{"formula": "ordered Zr0.5Ti0.5Ge", "sg": "Cmmm", "xc": "vdW-DF-C09", "heat of formation [eV/atom]": -0.6}
{"formula": "HfWCN", "sg": "R3m", "xc": "PBEsol", "heat of formation [eV/atom]": -0.8}
{"formula": "GaBN2", "sg": "P-6m2", "xc": "LDA", "heat of formation [eV/atom]": -0.1}
{"formula": "InScS2Te", "sg": "Imm2", "xc": "r2SCAN+SOC", "remark": "doubtful: it includes the strain energy of another functional's geometry", "heat of formation [eV/atom]": -1.1}
{"formula": "GeZr2O6", "sg": "C222", "xc": "PBEsol", "heat of formation [eV/atom]": -2.7}
{"formula": "Sn2GeSiO6", "sg": "R3", "xc": "LAK", "remark": "doubtful: it includes the strain energy of another functional's geometry", "heat of formation [eV/atom]": -2.0}
{"formula": "B3NP2", "sg": "P3m1", "xc": "PBEsol", "heat of formation [eV/atom]": -0.3}
{"formula": "Zn3SSeTe", "sg": "Imm2", "xc": "PET-OMAD-S (machine-learned potential)", "heat of formation [eV/atom]": -0.6}
{"formula": "Ti4SiPd", "sg": "P-6m2", "xc": "r²SCAN", "remark": "doubtful: it includes the strain energy of another functional's geometry", "heat of formation [eV/atom]": -0.5}
{"formula": "AlB7Sb8", "sg": "P-6m2", "xc": "PET-OMAD-S (machine-learned potential)", "remark": "doubtful: it includes the strain energy of another functional's geometry", "heat of formation [eV/atom]": 0.9}
{"formula": "CoFeB2", "sg": "Pmc21", "xc": "SevenNet-l3i5 (machine-learned potential)", "heat of formation [eV/atom]": -0.4}
{"formula": "PtGe4STe4", "sg": "Cm", "xc": "r²SCAN", "remark": "doubtful: it includes the strain energy of another functional's geometry", "heat of formation [eV/atom]": 0.0}
{"formula": "Co2Pt2SiGe3", "sg": "Pm", "xc": "MACE-MPA-0 (machine-learned potential)", "heat of formation [eV/atom]": -0.4}
{"formula": "Gd2O3", "sg": "P-4m2", "xc": "r²SCAN", "remark": "doubtful: it includes the strain energy of another functional's geometry", "heat of formation [eV/atom]": -3.5, "experiment": "Gd2O3 (Ia-3): formation enthalpy -1819.6 kJ/mol (298.15 K)"}
{"formula": "AlGa2B3Sb6", "sg": "P3m1", "xc": "PBE", "remark": "doubtful: it includes the strain energy of another functional's geometry", "heat of formation [eV/atom]": 0.3}
{"formula": "Al2ScYN4", "sg": "Pmm2", "xc": "PET-OMAD-S (machine-learned potential)", "heat of formation [eV/atom]": -1.5}